compound, space group, case, functional, result
Sc3NiCu2, Cmmm, +3% biaxial strain in the (001) plane, r2SCAN+rVV10, DOS near E_F (about ±0.2 eV) 0.656 states/eV per atom; average in-plane stress (σ_xx + σ_yy)/2 (tensile > 0) 4.464 GPa
trigonal Al2Zn2CaBa, "P-3m1, No. 164", -, HSE, volume per atom 26 A^3/atom
Sn3NO4F3, R3, -, HISS, lowest zone-centre optic mode frequency (negative when imaginary) 42.93 cm-1
trigonal Ga2CrS4, "P-3m1, No. 164", +1.5% isotropic strain within the (0001) plane, r2SCAN+rVV10, DOS near E_F (about ±0.2 eV) 0.530 states/eV per atom; spin polarization around the Fermi energy 75.69 %; largest single-site spin moment (m_max) 3.519 μ_B; strain energy 3.529 meV atom⁻¹; average in-plane stress (σ_xx + σ_yy)/2 (tensile > 0) 1.802 GPa
cubic RuMoNbZr, "F-43m, No. 216", -, optB88-vdW, DOS near E_F (about ±0.2 eV) 0.814 states/eV per atom; average v_F 4.111 10⁵ m/s
monoclinic Sr2Ra4Se3S3, "C2, No. 5", -, r²SCAN, incompressibility 40 GPa
tetragonal BiAgLi2S4, "I-42m, No. 121", -, r²SCAN, electron effective mass 0.39 mₑ
orthorhombic LiAg5, "Pmmm, No. 47", -, r²SCAN, DOS near E_F (about ±0.2 eV) 0.257 states/eV per atom